First-principles data

According to a fit to the RPA's screening (on r²SCAN's bands), Ca3BiI3 (P21/m) has a reciprocal screening length of 1.14 Å⁻¹.